Formula & Symmetry & Method & Remark & net magnetization [μB per atom] \\
\hline
RbTaO3 & R3m & HSE06 hybrid DFT & - & 0.0 \\
Cd$_{2}$FeRu(P$_{2}$O$_{7}$)$_{2}$ & P-1, No. 2 & r²SCAN+D4 & the magnetic order is undecided & 0.0 \\
Ce$_{7}$Ni$_{2}$O$_{16}$ & I4/mmm, No. 139 & r²SCAN+U & - & 0.0 \\
Nb12WC13 & R-3 & r2SCAN meta-GGA & - & 0.0 \\
Ca$_{6}$NiCu$_{5}$As$_{6}$ & P-62m, No. 189 & HSE06 hybrid DFT & - & 0.0 \\
Y$_{4}$Sb$_{3}$O & C2/m, No. 12 & r2SCAN meta-GGA & - & 0.0 \\
NaCuU$_{2}$V$_{2}$O$_{12}$ & P2$_{1}$, No. 4 & r²SCANh & - & 0.0 \\
Cs$_{2}$CdTe$_{2}$ & Ibam, No. 72 & r²SCAN+rVV10 & - & 0.0 \\
MnIn$_{2}$O$_{4}$ & Imma, No. 74 & r²SCAN+U & - & 0.0 \\
PdCu$_{47}$Ge$_{6}$ & P-6, No. 174 & r2SCAN meta-GGA & - & 0.0 \\
ordered Hf$_{2.5}$Zr$_{0.5}$S$_{4}$ & Pm, No. 6 & r2SCAN meta-GGA & - & 0.0 \\
GdHS & P-6m2 & r2SCAN meta-GGA & - & 0.0 \\
Ag2Ir3Te9 & Cmcm & r2SCAN meta-GGA & - & 0.0 \\
Sr3Bi2O & Cmcm & r²SCAN+rVV10 & - & 0.0 \\
Ba5Pt2Ga2O5 & P4/nmm & r2SCAN meta-GGA & - & 0.0 \\
Zr5Al13Ge2 & Immm & r2SCAN meta-GGA & - & 0.0 \\
Ta$_{2}$FeOsAl$_{2}$ & P4/mmm, No. 123 & r2SCAN meta-GGA & the magnetic order is undecided & 0.3 \\
Y6MoH6O6 & R-3 & r²SCAN+rVV10 & - & 0.0 \\
Ba$_{12}$SrO$_{6}$(O$_{2}$)$_{7}$ & R-3, No. 148 & r2SCAN meta-GGA & - & 0.0 \\
AlGeSe & R-3m, No. 166 & r²SCAN+rVV10 & - & 0.0 \\
Zn$_{16}$Sn$_{15}$TeO$_{48}$ & R3, No. 146 & r²SCANh & - & 0.0 \\
Y$_{2}$Si$_{2}$O$_{7}$ & P-1, No. 2 & r²SCAN+rVV10 & - & 0.0 \\
Ba$_{24}$Th$_{7}$PaSbS$_{55}$ & Cm, No. 8 & r²SCAN+rVV10 & - & 0.0 \\
EuRhAsF & P4/nmm, No. 129 & r2SCAN meta-GGA & - & 0.0 \\